Calculations on YAlSc₄In₂N₈ (C2/m, #12) with DFT-LDA yield a ΔE_mix vs. P2/m YSc₂InN₄ and P2/m AlSc₂InN₄ of 29.42 meV/atom.